Calculated properties

compound, case, functional, remark, result
CN on Si-terminated tetragonal WSi2(112), -, RPBE//rev-vdW-DF2, the same calculation in rev-vdW-DF2 missed its lab check, "formation energy (against CH4(g), NH3(g) and H2(g)) 2.48 eV"
amorphous phase of In-Ga-Zn-O with 2:1:3 cation stoichiometry, O atom (of those within 4 Å) whose 1s level changes most at an O vacancy holding one H (charge -1; with two electrons trapped on metals), LAK ΔSCF on r2SCAN geometries, "not checked against measurements; a learned potential made the glass; without the cell's charged background, about 0.2 eV higher per unit of positive charge; some sites may ionize in a larger cell; some sites include a lasting rearrangement of the glass; most sites are probably less stable than at charge +1", "core-level O 1s binding-energy shift (relative to its element's mean in the defect-free film, mean over 6 sites) -0.27 eV; core-level O 1s binding-energy shift (relative to its element's mean in the defect-free film, lowest of 6 sites) -0.94 eV; core-level O 1s binding-energy shift (relative to its element's mean in the defect-free film, highest of 6 sites) 0.30 eV"
gas-phase reaction Ru(CO)5 → Ru(CO)4 + CO, -, r2SCAN-D4//PBE0-D3(BJ), this method missed its lab check, bond dissociation enthalpy at 298 K 151.0 kJ/mol
clean Si(001)-(2×1) surface, "reaction SiF4(g) → SiF3* + F* (dissociative adsorption; the two halves go to the two atoms of one dimer) at whichever two nearby dimer atoms give the lowest path (bare Si and bare Si), 2.36 nm² cell", r2SCAN+rVV10, not checked against measurements, adsorption energy before reaction (negative if bound) -0.32 eV; reaction energy (from the separated reactants to the product) -1.81 eV
peroxide defect formed by hole self-trapping (charge state +2) in amorphous In-Ga-Zn-O (In:Ga:Zn = 3:1:2), "on atoms within a few Å of an O site at the top of the valence band, originally bonded to Ga at 1.97 Å, Zn at 1.97 Å, Zn at 2.01 Å, Zn at 2.03 Å", r²SCAN, "a learned potential made the glass; not checked against measurements, and a related check on crystals missed; a single hole may be bound too weakly; one site in one model; the holes would rather be in the valence band", effective correlation energy U 0.13 eV
layered hexagonal (held flat) Al0.67Sc0.33N with La on 16.7% of the cation sites, "stress-free, one quasi-random Al24Sc16La8N48 cell", HSE06 on r2SCAN+rVV10 geometries, not checked against measurements, highest filled level relative to the wurtzite phase's (aligned at the anions) 0.55 eV; lowest empty level relative to the wurtzite phase's (aligned at the anions) -0.57 eV
glassy InGaZnO4, "O atom (bonded to 1 In, 2 Ga and 1 Zn; 3.53 Å from the defect) at an O vacancy holding one H (charge +1; as H on metal; the missing O was bonded to 1 In, 1 Ga and 1 Zn; nearest metals Ga at 1.7 Å, Zn at 2.1 Å, In at 2.3 Å, Zn at 2.8 Å and Zn at 3.0 Å)", r²SCAN, "not checked against measurements; a learned potential made the glass; without the cell's charged background, about 0.2 eV higher per unit of positive charge; with the core hole its sign may differ", initial-state O 1s binding-energy shift (relative to its element's mean in the defect-free film) -0.11 eV; initial-state O 1s binding-energy shift (relative to the same atom without the defect) 0.15 eV
clean (0001) facet of Ru, "reaction HexSH → C6H13S* + H* (by C-H scission; HexSH = hexanethiol), 1.01 nm² cell", r2SCAN+rVV10, -, C-H distance at the transition state (a bond that the reaction breaks) 1.44 Å; lower bound on the transition state's imaginary frequency 895 cm-1